Simulation summary

r2SCAN meta-GGA gives CsMn(CN)<sub>3</sub> [#225] a heat of formation of -0.24 eV atom⁻¹.
HSE06 hybrid DFT gives Rb2PaU2S6 [C2/m] a computed bandgap energy of 0.87 eV.
r2SCAN+rVV10 gives Rb2CoSe2 [Ibam] a conduction-band effective mass of 11.00 m₀.
r2SCAN meta-GGA predicts that CoNiAs [#129] has an average QTAIM charge of Co of 0.36 e, an average QTAIM charge of Ni of 0.05 e and an average QTAIM charge of As of -0.41 e.
r2SCAN meta-GGA predicts that NaCaRh4Ge4 [P4/mmm] has a ħω_p of 4.21 eV, an rms band velocity at the Fermi level of 6.22 ×10⁵ m/s, a ρλ of 17.9 ×10⁻¹⁶ Ω m², a smallest intraband plasma frequency of 3.86 eV, a maximum plasma energy ħω_p of 4.82 eV and a ρλ along the most favorable axis of 14.8 ×10⁻¹⁶ Ω m².
r2SCAN meta-GGA predicts that Ba<sub>4</sub>Ag<sub>2</sub>Au<sub>5</sub> [#10] has a smallest silver–silver separation d<sub>min</sub> of 2.68 angstrom, an Ag–Au nearest-neighbor distance of 2.75 angstrom and a Ba–Au nearest-neighbor distance of 3.31 angstrom.
r2SCAN meta-GGA predicts that Sc6Pd2In [Immm] has a bare Drude plasma energy of 1.48 eV, a minimum Drude plasma frequency over polarization directions of 1.32 eV, a lowest volume plasmon energy E<sub>p</sub> of 12.54 eV, a plasmonic figure of merit −ε′/ε″ at 633 nm of 0.28, a total solar absorptance of an opaque surface of 43 % and a visible transmittance T<sub>vis</sub> at a film thickness of 10 nm of 31 %.
r2SCAN meta-GGA gives TbPdTl [P-62m] a bare Drude plasma energy of 3.58 eV, a minimum Drude plasma frequency over polarization directions of 2.75 eV, a lowest volume plasmon energy E<sub>p</sub> of 11.41 eV, a total solar absorptance of an opaque surface of 45 %, a visible transmittance T<sub>vis</sub> at a film thickness of 10 nm of 24 % and a width of the energy range where the principal components of Re ε differ in sign of 0.00 eV.
r2SCAN meta-GGA gives Ag<sub>2</sub>Zn<sub>5</sub> [#166] a worst-axis resistivity scaling figure of merit ρ<sub>0</sub> × λ of 11.5 ×10⁻¹⁶ Ω m².
r2SCAN meta-GGA predicts that Y4CuO7 [C2/m] has a rate of change of the band gap with pressure of -1.5 meV/GPa, a computed volume deformation potential of the band gap a<sub>V</sub> of 0.20 eV, a computed derivative of the smallest direct gap with respect to ln V of 0.13 eV, a d ln M/d ln V of 0.34 and a bulk modulus of 133 GPa.
r2SCAN meta-GGA gives Y<sub>2</sub>RhAl<sub>3</sub> [#166] a mean atoms-in-molecules (AIM) basin volume for Y of 16.1 Å³, a mean atoms-in-molecules (AIM) basin volume for Rh of 28.7 Å³ and a mean atoms-in-molecules (AIM) basin volume for Al of 17.9 Å³.
r2SCAN shifted to the HSE06 gap predicts that CuScSnS<sub>3</sub> [#63] has a refractive index n (λ → ∞) of 3.17, an electronic dielectric constant of 10.1, a refractive index n (λ = 589 nm) of 3.66, a Δn (long-wavelength limit) of 0.083, a 589 nm birefringence of 0.102 and an energy at which direct absorption first reaches 1 per micrometre of 2.34 eV.
r2SCAN+U predicts that Li<sub>2</sub>Mn<sub>2</sub>CrO<sub>6</sub> [#4] has an average QTAIM charge of Li of 0.91 e, an average QTAIM charge of Mn of 1.87 e, an average QTAIM charge of Cr of 1.85 e and an average QTAIM charge of O of -1.24 e.
r2SCAN+U gives Y<sub>2</sub>MgMnO<sub>6</sub> [#12] a mean atoms-in-molecules (AIM) basin volume for Y of 12.5 Å³, a mean atoms-in-molecules (AIM) basin volume for Mg of 4.2 Å³, a mean atoms-in-molecules (AIM) basin volume for Mn of 6.4 Å³ and a mean atoms-in-molecules (AIM) basin volume for O of 12.2 Å³.
r2SCAN shifted to the HSE06 gap gives SrBeGe<sub>2</sub>O<sub>6</sub> [#15] a refractive index n (λ → ∞) of 1.70, an electronic dielectric constant of 2.88, a refractive index n (λ = 589 nm) of 1.72, a Δn (long-wavelength limit) of 0.038, a 589 nm birefringence of 0.041 and a ν<sub>d</sub> of 51.
HSE06 hybrid DFT gives HgAl<sub>2</sub>Te<sub>3</sub>Se [#1] a computed direct gap E<sub>g</sub>^dir of 2.00 eV, a computed band gap in the presence of spin-orbit coupling of 1.73 eV and a computed direct band gap with SOC of 1.76 eV.
r2SCAN meta-GGA gives CaAu<sub>2</sub>SnGe [#129] an imaginary part of the interband dielectric function at 0.5 eV of 54, an imaginary part of the interband dielectric function at 0.75 eV of 26, an imaginary part of the interband dielectric function at 1 eV of 15, an imaginary part of the interband dielectric function at 1.25 eV of 17, an imaginary part of the interband dielectric function at 1.5 eV of 16 and an imaginary part of the interband dielectric function at 2 eV of 9.9.
r2SCAN meta-GGA predicts that YSc<sub>4</sub>As<sub>5</sub> [#71] has a V/N of 21.4 Å3/atom.
r2SCAN meta-GGA predicts that HfTiNi<sub>2</sub>Sn<sub>2</sub> [#6] has a conduction-band effective mass of 0.71 m₀.
r2SCAN meta-GGA predicts that TiMn<sub>3</sub> [#8] has a worst-axis resistivity scaling figure of merit ρ<sub>0</sub> × λ of 69.6 ×10⁻¹⁶ Ω m².
r2SCAN meta-GGA predicts that the 121Sb Mössbauer spectrum of Ba2Ir3PtSb4 [P-4m2] has an average isomer shift relative to InSb of 1.43 mm/s.
r2SCAN meta-GGA gives Zr<sub>3</sub>Ga<sub>2</sub> [#127] a bare Drude plasma energy of 2.30 eV, a minimum Drude plasma frequency over polarization directions of 2.08 eV, a lowest volume plasmon energy E<sub>p</sub> of 16.07 eV, a total solar absorptance of an opaque surface of 46 %, a visible transmittance T<sub>vis</sub> at a film thickness of 10 nm of 36 % and a width of the energy range where the principal components of Re ε differ in sign of 0.00 eV.
r2SCAN+rVV10 gives CdPaBr<sub>6</sub> [#12] a total magnetic moment per atom of 0.12 Bohr magnetons per atom.
r2SCAN meta-GGA gives AgAu<sub>14</sub>Al [#123] a worst-axis resistivity scaling figure of merit ρ<sub>0</sub> × λ of 11.3 ×10⁻¹⁶ Ω m².